Calculations on tetragonal CoNi2Al3 in P4/mmm, no. 123 (on the lattice of CoNi2Ga3) with DFT (r2SCAN) yield a mean distance to the nearest neighbour of 2.479 Å and a mean distance from the Al site to its first shell of neighbours of 2.564 Å.
Calculations on hexagonal Hf2InP in P63/mmc, no. 194 (+1.5% biaxial strain in the (0001) plane, other dimensions held) with DFT (r2SCAN) yield a mean distance to the nearest neighbour of 2.676 Å, a shortest distance from In to its first shell of neighbours of 3.111 Å and a longest distance from In to its first shell of neighbours of 3.111 Å.
Calculations on rhombohedral Rh3Ag2 in R-3m, no. 166 (on the lattice of Rh3Pd2) with DFT (r2SCAN) yield a mean distance to the nearest neighbour of 2.660 Å and a mean distance from the Ag site to its 12 nearest neighbours of 2.758 Å.
Calculations on orthorhombic ordered Mg0.75Zn0.25O in Pmmm, no. 47 (+2% biaxial strain in the (100) plane, other dimensions held) with DFT (PBEsol) yield a mean distance to the nearest neighbour of 2.129 Å, a shortest distance from O to its first shell of neighbours of 2.113 Å and a longest distance from O to its first shell of neighbours of 2.158 Å.
With r2SCAN+rVV10, we obtain for VW2Se4Te2 in P3m1 (on the lattice of TaW2Se4Te2) a mean distance to the nearest neighbour of 2.585 Å and a mean distance from the V site to its 6 nearest neighbours of 2.658 Å.
With DFT (r2SCAN), we obtain for rhombohedral In4SbAs3Ge4S4 in R3m, no. 160 (on the lattice of In4SbAs3Sn4S4) a mean distance to the nearest neighbour of 2.565 Å and a mean distance from the Ge site to its 4 nearest neighbours of 2.680 Å.
Calculations on tetragonal Sc5PdAl4 in P4/mmm, no. 123 (on the lattice of Sc5PdGa4) with DFT (PBEsol) yield a mean distance to the nearest neighbour of 2.853 Å and a mean distance from the Al site to its first shell of neighbours of 2.990 Å.
With DFT (r2SCAN), we obtain for trigonal RbCuGaF6 in P312, no. 149 (remark: doubtful: two programs disagree under PBEsol) a mean distance to the nearest neighbour of 2.020 Å and a mean distance from the Ga site to its 6 nearest neighbours of 1.909 Å.
With DFT (r2SCAN), we obtain for MgTaAu6 in P4/mmm (+2.4% biaxial strain in the (100) plane, other dimensions held) a mean distance to the nearest neighbour of 2.917 Å, a shortest distance from Au to its first shell of neighbours of 2.909 Å and a longest distance from Au to its first shell of neighbours of 3.057 Å.
With DFT (r2SCAN), we obtain for orthorhombic SrNiF4 in Cmcm, no. 63 (on the lattice of SrHgF4) a mean distance to the nearest neighbour of 2.258 Å and a mean distance from the Ni site to its 6 nearest neighbours of 2.179 Å.
Calculations on tetragonal Sc5In4Ge in P4/mmm, no. 123 (+3% biaxial strain in the (110) plane, other dimensions held) with DFT (r2SCAN) yield a mean distance to the nearest neighbour of 3.100 Å, a shortest distance from Ge to its first shell of neighbours of 2.917 Å and a longest distance from Ge to its first shell of neighbours of 3.258 Å.
Calculations on tetragonal KHBr2 in I4/mcm, no. 140 (+1.5% shear strain between [001] and [100]) with hybrid DFT (HSE06) yield a mean distance to the nearest neighbour of 2.139 Å, a shortest distance from K to its first shell of neighbours of 3.464 Å and a longest distance from K to its first shell of neighbours of 3.505 Å.
Calculations on orthorhombic C6H2Cl2N2O in P212121, no. 19 (on the lattice of C6H2Br2N2O) with r2SCAN+D3(BJ) yield a mean distance to the nearest neighbour of 1.317 Å and a mean distance from the Cl site to its first shell of neighbours of 1.712 Å.
Calculations on orthorhombic BaAu2HfS4 in I222, no. 23 with hybrid DFT (HSE06) (remark: doubtful: two programs disagree under PBEsol) yield a mean distance to the nearest neighbour of 2.456 Å.
Calculations on orthorhombic RbHg2ScTe4 in I222, no. 23 (+2.25% shear strain between [010] and [100]) with hybrid DFT (HSE06) yield a mean distance to the nearest neighbour of 2.833 Å, a shortest distance from Hg to its first shell of neighbours of 2.653 Å and a longest distance from Hg to its first shell of neighbours of 2.661 Å.
With DFT (r2SCAN), we obtain for L12 Fe3Pt (+4.5% uniaxial strain along [110], other dimensions held) a mean distance to the nearest neighbour of 2.646 Å, a shortest distance from Pt to its first shell of neighbours of 2.646 Å and a longest distance from Pt to its first shell of neighbours of 2.765 Å.
With DFT (PBEsol), we obtain for tetragonal NiZrGeAs in P4/nmm, no. 129 (+1.5% shear strain between [110] and [001]) a mean distance to the nearest neighbour of 2.528 Å, a shortest distance from Ge to its first shell of neighbours of 2.623 Å and a longest distance from Ge to its first shell of neighbours of 2.881 Å.
With DFT (r2SCAN), we obtain for orthorhombic BaPbZr2O6 in Amm2, no. 38 (on the lattice of BaPbTi2O6) a mean distance to the nearest neighbour of 2.097 Å and a mean distance from the Zr site to its 5 nearest neighbours of 1.997 Å.
Calculations on ZnS in P63mc (+3% biaxial strain in the (0001) plane, other dimensions held) with DFT (r2SCAN) yield a mean distance to the nearest neighbour of 2.361 Å, a shortest distance from Zn to its first shell of neighbours of 2.359 Å and a longest distance from Zn to its first shell of neighbours of 2.389 Å.
With DFT (r2SCAN), we obtain for orthorhombic CsMg3CdP3 in Pmm2, no. 25 (on the lattice of CsMg3CdAs3) a mean distance to the nearest neighbour of 2.772 Å and a mean distance from the P site to its first shell of neighbours of 2.674 Å.
Calculations on tetragonal Ag2FeCuP2O8 in P-4, no. 81 (on the lattice of Ag2FeCuAs2O8) with DFT (PBEsol) yield a mean distance to the nearest neighbour of 1.749 Å and a mean distance from the P site to its 4 nearest neighbours of 1.562 Å.
With hybrid DFT (HSE06), we obtain for tetragonal Cs2K3AuO2Te in P-4m2, no. 115 (on the lattice of K3Rb2AuO2Te) a mean distance to the nearest neighbour of 2.603 Å and a mean distance from the Cs site to its 2 nearest neighbours of 2.784 Å.
With DFT (PBEsol), we obtain for CeFeSi in P4/nmm (+2.25% biaxial strain in the (001) plane, other dimensions held) a mean distance to the nearest neighbour of 2.528 Å, a shortest distance from Fe to its first shell of neighbours of 2.355 Å and a longest distance from Fe to its first shell of neighbours of 2.355 Å.
With DFT (r2SCAN), we obtain for tetragonal WCr2PtC in P4/mmm, no. 123 (on the lattice of WCr2PtN) a mean distance to the nearest neighbour of 2.146 Å and a mean distance from the C site to its 6 nearest neighbours of 1.987 Å.